Formula, Symmetry, Case, Theory, Remark, Result, observed
Zr4SiGe, P4/nbm, 1 + 1 superlattice, BLYP, -, density of states within about 0.4 eV of the Fermi level 0.591 states/eV per atom, -
Te2Se, -, "sheet, two layers, parallel, Te over Se", mTASK, doubtful, ionization energy 5.63 eV, -
Cr4AsP, #123, 1 + 1 superlattice, MGGAC, not the ground state, magnetic moment 2.04 μB per atom, -
cubic CaSiO3 perovskite, Pm-3m, -, DFT-HSE06, -, lattice constant a 3.567 Å; density 4.249 g/cm³; mean distance to the nearest neighbour 1.931 Å; mean distance from Ca to its 12 nearest neighbours 2.522 Å, "density 4.23 g/cm³ (perovskite, 298 K)"
Zr2SiGe, #14, 2 + 2 superlattice, DFT-r2SCAN, -, formation energy -0.93 eV per atom, -
NaYbSe2, #194, -, DFT-HSE06, -, hole mass (harmonic mean over directions) 0.433 m_e, -
CsNaZn2As2, #99, -, PET-OMat-S (machine-learned potential), -, volume 27.2 Å³ per atom, -
PdCuTe4, #10, -, DFT-HSE06, -, calculated band gap 0.00 eV, -